{"formula": "pristine TiN (100) facet", "case": "surface Ti atom (bonded to H and 5 N, and to B of the adsorbate; 0.1 Å below the adsorbate-free surface's top heavy atom; one of 2 alike) beside intact adsorbed BH3, surface coverage 0.86 nm⁻²", "xc": "r2SCAN+rVV10", "Ti–H bond length [Å]": 2.02, "min. Ti-N bond distance [Å]": 2.04, "largest bonded Ti–N distance [Å]": 2.18, "distance from surface Ti to the bonded B atom of the adsorbate [Å]": 2.51}